First-principles data

We ran LAK on r²SCAN geometries on an O atom (bonded to 3 In and 1 Zn; to 3 In without the defect; 2.76 Å from the defect) at interstitial H (charge -1; as a hydroxyl; nearest metals Zn at 2.4 Å, In at 2.5 Å, Zn at 2.8 Å, Zn at 2.8 Å and Zn at 2.9 Å) in a-InZnO (In:Zn = 2:1) (remark: such values missed their lab check; a learned potential made the glass; it may ionize in a larger cell; metals trap two of the electrons, and in HSE06 such forms are almost never as stable as charge +1; includes a lasting rearrangement of the glass) and found that its ¹⁷O C_Q is 2.67 MHz.

When a Ga atom (with a share of the trapped electrons; neighbours O at 1.82, 1.92 and 2.02 Å; nearest metal Ga at 2.56 Å; 1.54 Å from the defect) at an O vacancy (charge 0; the missing O was bonded to 3 Ga; nearest metals Ga at 1.5 Å, Ga at 1.8 Å, Ga at 2.4 Å, Ga at 2.9 Å and In at 3.6 Å) in a-InGaO (In:Ga = 1:5) is calculated with DFT-r2SCAN (remark: not checked against measurements; a learned potential made the glass; with the core hole its sign may differ), the Ga 1s BE shift (initial state only) vs. mean Ga BE of the defect-free film is -0.04 eV and the initial-state chemical shift of the Ga 1s XPS binding energy from the same atom's defect-free value is -0.06 eV.

We ran DFT-r2SCAN on GB diffusion of As in the Σ5 (310)[001] symmetric tilt GB of fcc Rh (remark: this method missed its lab check) and found that its relative stability of substitutional As (energy above the lowest-energy As state there) is 0.00 eV, its excess energy of the As_Rh–V_Rh defect complex over the most favorable As state there is 0.93 eV and its ΔE of the As interstitial or interstitialcy vs. the most stable As configuration there is 0.30 eV.

When an In atom (neighbours O at 2.09, 2.11, 2.25 and 2.26 Å; H at 1.82 Å; nearest metal Zn at 2.86 Å; 1.82 Å from the defect) at an O vacancy with one H 2.4 Å away (charge -1; as H on metal; the missing O was bonded to 1 In and 2 Zn; the metals nearest to the vacant site are Zn at 1.5 Å, Zn at 1.6 Å, In at 2.4 Å, Zn at 2.8 Å and Zn at 2.9 Å) in non-crystalline In–Ga–Zn oxide with [In]:[Ga]:[Zn] = 5:1:6 is calculated with r²SCAN ΔSCF (remark: not checked against measurements; a learned potential made the glass; it may ionize in a larger cell; metals trap two of the electrons, and in HSE06 such forms are almost never as stable as charge +1; without the cell's charged background, about 0.2 eV higher per unit of positive charge), the ΔBE(In 3d) relative to the In mean in the defect-free film is 0.07 eV.

When a substitutional Cd impurity at the Zr site (Cd_Zr) in tetragonal zirconium(IV) oxide is calculated with DFT-HSE06, the Cd–O nearest-neighbour bond length for charge 0 is 2.20 Å, the displacement of Cd from the lattice site in charge state 0 is 0.12 Å, the Cd–O nearest-neighbour bond length for charge -2 is 2.22 Å and the displacement of Cd from the lattice site in charge state -2 is 0.00 Å.

When the Fe-In pair (Fe_Ga–In_Ga) in beta-gallium sesquioxide (C2/m, no. 12) (charge +1, spin 2, on the Ga site with 6 O at a mean 2.00 Å and the Ga site with 6 O at a mean 2.00 Å, about C1 symmetry, nucleus: In with 6 O at 2.06 to 2.21 Å, part of the defect, 3.12 Å from the atom with the most spin) is calculated with DFT-HSE06 (remark: the ground state is unsure; the isotropic part lacks core polarization), the ¹¹⁵In HFC tensor principal value closest to zero is 17.1 MHz, the principal ¹¹⁵In hyperfine coupling constant of intermediate magnitude is 17.6 MHz and the A(¹¹⁵In) principal value (largest in magnitude) is 20.8 MHz.

When CoCl2_ads + H_ads → CoCl_ads + HCl_ads on mixed Al/Co-terminated CoAl(110) pre-covered with 6.6 H per nm² (slab area 0.91 × 10⁻¹⁴ cm² per cell) is calculated with harmonic transition-state theory on rev-vdW-DF2 (remark: this method missed its lab check on clean surfaces' barriers; only an estimate, as no saddle converged), the base-10 logarithm of the per-site forward rate constant in s⁻¹ at 200 °C and unit coverages is -0.6, the base-10 logarithm of the per-site forward rate constant in s⁻¹ at 300 °C and unit coverages is 1.9, the base-10 logarithm of the per-site forward rate constant in s⁻¹ at 400 °C and unit coverages is 3.7 and the log₁₀(k_−1/s⁻¹), reverse step, per site with θ = 1 for each reacting adsorbate, T = 300 °C is 10.7.

We ran rev-vdW-DF2 on an adlayer of RuCp on Ru(10-15) (slab area 1.69 × 10⁻¹⁴ cm² per cell) (remark: a lone adsorbate has a lower form) and found that its surface work function at 0.6 adsorbates/nm² is 4.44 eV and its q_Bader per adsorbate (average, 0.6 nm⁻²) is 0.10 e.

We ran PBEsol on r²SCAN+rVV10 geometries on a free-standing (101) slab of tetragonal (P42/nmc) Hf0.5Zr0.5O2 with 6 cation layers (indexed on a 3.6 × 3.6 × 5.2 Å cell, Hf and Zr in alternate planes, with 2 H2O taken up on each face, doped with 1 Ge for Hf per 45 Å² cell, dopants in the outermost cation layer at the face with the higher vacuum level before doping) (remark: the same calculation in r2SCAN+rVV10 missed its lab check) and found that its segregation energy of Ge from the film's middle, negative if favorable is -0.194 eV per Ge.

We ran optB88-vdW//rev-vdW-DF2 on the reaction Al(CH3)3I* → Al(CH3)3* + I* on Al/Cu-terminated η2-CuAl(001) (axes b < c < a) (remark: this method puts whole depositions too far uphill) and found that its reaction energy at infinite separation of the adsorbed species is -0.38 eV.

When a substitutional Rh impurity at the Ti site (Rh_Ti) in macedonite (lead(II) titanate) is calculated with r²SCAN with HSE06 band edges (remark: such peaks were too low in GaN), the luminescence band maximum for radiative capture of an electron by the defect with charge 0 is 1.43 eV.

We ran DFT-HSE06 on the Si-Si pair (Si_Ga–Si_Ga) in cubic gallium monophosphide (charge +1, spin 1/2, about C2v symmetry, nucleus: P with 4 Ga at 2.34 to 2.36 Å, 5.9 Å from the atom with the most spin, mean of 2 alike) and found that its N↑ − N↓ in the atom's Voronoi cell is 0.021 electrons, its spin-up minus spin-down s occupation in the atom's PAW sphere is 0.004 electrons, its integrated p spin density inside the atomic PAW sphere is 0.005 electrons and its d-projected spin magnetization within the atom's PAW sphere is 0.002 electrons.

When the reaction HfH(cyclo[CCHCHCHCH])* → HfH* + cyclo[CCHCHCHCH]* on Hf/N-terminated HfN(100) is calculated with harmonic transition-state theory on r²SCAN+rVV10//rev-vdW-DF2 (remark: the same calculation in rev-vdW-DF2 missed its lab check on barriers; DFT didn't follow the whole path), the log₁₀ of the forward rate constant kf (s⁻¹) at 200 °C is -10.7, the log₁₀ of the forward rate constant kf (s⁻¹) at 300 °C is -6.6, the log₁₀ of the forward rate constant kf (s⁻¹) at 400 °C is -3.7 and the log₁₀(k_−1/s⁻¹), reverse step, per site with θ = 1 for each reacting adsorbate, T = 300 °C is 7.7.

When an ordered monolayer of the carboxylic acid C19H38O2 (R-COOH → RCOO* + ½ H2, R = octadecyl) on bare Cu(110) surface (molecules packed at 3.72 per nm², 1 to a cell) is calculated with rev-vdW-DF2 (remark: not checked against measurements), the surface work function prior to functionalisation is 4.73 eV.

We ran LAK on r²SCAN+rVV10 geometries on hexagonal 2H-MoSe2 (P63/mmc) with Se sites 2.08% occupied by C (6.7×10²⁰ dopants/cm³) (non-SOC calculation, bulk layered phase, ordered array of charge-neutral dopants, undoped lattice constants from r2SCAN+rVV10) (remark: not checked against measurements) and found that its shift of the lowest split CBM level upon doping is -0.425 eV, its unfolded spectral weight of the lowest component of the split conduction band minimum is 10 %, its shift with doping of the next-to-lowest level of the split conduction band minimum (CBM) is 0.048 eV and its Bloch spectral weight of the next-to-lowest level of the split CB edge is 80 %.

We ran r²SCAN+rVV10 on the reaction BCl2* + H* → BCl* + HCl(g) (elimination from an adsorbed fragment; the group's Cl leaves with the other site's H, and its B atom bonds to that site) at the two atoms of one dimer (Ge-BCl2 and Ge-H) on H-terminated Ge(001)-(2×1) except at the reaction site (slab model with a 2.56 nm² lateral cell) (remark: not checked against measurements; other bonds change too) and found that its reverse barrier from the adsorbed products is 0.32 eV.

When gaseous PMe2(SiMe3) (name: dimethyl(trimethylsilyl)phosphine) is calculated with binary-encounter-Bethe (BEB) theory on Hartree-Fock orbitals with an ωB97M-V threshold (remark: this method missed its lab check), the maximum total electron-impact ionization cross section is 21.7 Å².

When an ordered monolayer of the amine C8H19N (R-NH2 → RNH2*, R = octyl) on pristine (0001) surface of hexagonal La2O3 (molecules packed at 4.99 per nm², 2 to a cell) is calculated with rev-vdW-DF2, the number of gauche torsions along the tails, Ng is 0 per cell, the ⟨N_bonds⟩ (molecule–surface) is 1 per molecule and the average length of the bonds between the molecule's nitrogen and surface lanthanum is 2.87 Å.

We ran RPBE on a threefold-coordinated As with a dangling bond (bonded to one Al, one Ga and one In) near the interface of Al2O3 on As-terminated (001) In0.5Ga0.5As (1.1 Å into the In0.5Ga0.5As from interface 1, the upper As-terminated (001) face of In0.5Ga0.5As against Al2O3, total charge 0, reaction: As-H + H′2 → As-H′ + HH′) (remark: one path at one site in one model; an end point may not be fully relaxed; more than one step, with one saddle converged; the path dips below its end; not checked against measurements) and found that its reverse barrier is 0.57 eV.

When the etch step (*Ge)2(*GeH)Si(OH) + HF(g) + HF(g) → (*Ge)(*GeH)SiF(OH) + *GeH + HF(g) (HF breaking the Si-Ge back bond, with a second HF as the proton's relay) on OH/H-terminated Si0.5Ge0.5(100) (OH on Si and H on Ge in each dimer, alternating sides of the row) (at the Si atom initially bonded to one O (1.66 Å) and three Ge (2.39, 2.39, 2.46 Å), 2.39 Å bond cleaved, 1.22 nm² surface cell) is calculated with RPBE//r²SCAN+rVV10 (remark: not checked against measurements; one random arrangement of the alloy), the total adsorption energy of the two co-adsorbed reactants (negative for exothermic adsorption) is -0.66 eV, the E_rxn (non-interacting products minus non-interacting reactants) is -0.14 eV, the reaction energy E_rxn (separated reactants to separated products, best of the sites sampled) is -0.36 eV and the reaction energy ΔEr (free reactants to adsorbed products, desorption excluded) is -0.15 eV.

We ran ωB97M-V/SMD//B3LYP-D4 with 12 explicit outer waters on aqueous [WO2F(OH)3]³⁻ (octahedral, doublet) and found that its intrinsic atomic orbital charge summed over the explicit outer waters is -0.93 e.

When the reaction Si-H + H2S → Si-SH + H2 of one molecule with one Si-H bond in a-Si:H with C_H = 10 at.% (simulation cell: H12Si108) (one 1.5 Å bond taken as representative, with the attacked Si bonded to 1 H and 3 Si and the leaving H bonded to 1 Si) is calculated with PBE0-D3(BJ) on r²SCAN+rVV10 geometries (remark: barely checked against measurements; a learned potential made the glass; other bonds change too; probably about 0.2 eV too low, to judge by coupled cluster on molecules; includes the molecule's move from another atom, where it may react more easily), the Ea (from the molecule's lowest state next to the bond) is 2.23 eV.

When an O atom (bonded to 4 Zn; 3.19 Å from the defect) at an O vacancy holding one H (charge +1; as H on metal; the missing O was bonded to 1 Ga and 3 Zn; nearest metals Zn at 1.7 Å, Zn at 2.1 Å, Ga at 2.7 Å, Zn at 2.7 Å and Ga at 3.5 Å) in amorphous In-Ga-Zn oxide (In:Ga:Zn = 1:3:6) is calculated with HSE06 on r²SCAN geometries (remark: such values missed their lab check; a learned potential made the glass), the ¹⁷O C_Q is 1.65 MHz.

When the Ga-Y pair (Ga_Hf–Y_Hf) in hafnium zirconate (HfZrO4) (Pc, no. 7) (polar orthorhombic phase, Hf and Zr in alternate (001) planes, charge -1, spin 1/2, about C1 symmetry, nucleus: O with 1 Zr at 2.06 Å, 1 Hf at 2.10 Å and 1 Y at 2.15 Å, 2.92 Å from the atom with the most spin) is calculated with r²SCAN on HSE06 geometries (remark: a lower, rearranged state exists; in a test radical the isotropic part was over 25% off the all-electron value), the isotropic ¹⁷O hyperfine constant A_iso is -5.45 MHz and the uniaxial hyperfine constant b of the oxygen-17 nucleus (A∥ = a + 2b) is -4.80 MHz.